the (321) twin boundary in θ-CuAl2 was studied in r²SCAN (remark: may include another fault beside the boundary), where its shortest aluminum-aluminum distance equals 2.65 Å, its smallest distance between an aluminum atom and any copper atom equals 2.43 Å and its shortest copper-copper distance equals 2.39 Å.
Within r²SCAN, nickel monoaluminide (NiAl) (space group Pm-3m, cubic) (uniaxial deformation normal to the (111) planes, Poisson effect suppressed) (remark: past the first instability in r2SCAN) is found to have a shortest Al–Al bond length at peak stress among bonds present in the unstrained crystal of 3.14 Å and a longest Al–Al bond length at peak stress (bonds as defined in the unstrained crystal) of 3.14 Å.
the Σ29 (520)[001] symmetric tilt grain boundary in CsCl-type IrAl was studied in r²SCAN, where its shortest aluminum-aluminum distance equals 2.58 Å, its smallest distance between an aluminum atom and any iridium atom equals 2.46 Å and its shortest iridium-iridium distance equals 2.58 Å.
the (771)_1/(-5-57)_2 asymmetrical tilt boundary (Σ = 9, [1-10] axis) in f.c.c. aluminum was studied in r²SCAN, where its shortest aluminum-aluminum distance equals 2.57 Å.
Within r²SCAN, the Σ17 (410)[001] symmetric tilt grain boundary in CsCl-type RuAl (remark: a lower structure may exist) is found to have a shortest aluminum-aluminum distance of 2.63 Å, a smallest distance between an aluminum atom and any ruthenium atom of 2.47 Å and a shortest ruthenium-ruthenium distance of 2.66 Å.
Within r²SCAN, the Σ29 (423)[11-2] symmetric tilt grain boundary in CsCl-type RhAl is found to have a shortest aluminum-aluminum distance of 2.50 Å, a smallest distance between an aluminum atom and any rhodium atom of 2.35 Å and a shortest rhodium-rhodium distance of 2.73 Å.
Al on the Sc site at the Σ5 (310)[001] symmetric tilt grain boundary of L1_2 Al₃Sc (solute coverage of 1.89 nm⁻²) was studied in r²SCAN, where its shortest aluminum-aluminum distance equals 2.84 Å, its smallest distance between an aluminum atom and any scandium atom equals 3.17 Å and its normal expansion relative to the clean grain boundary equals -0.11 Å.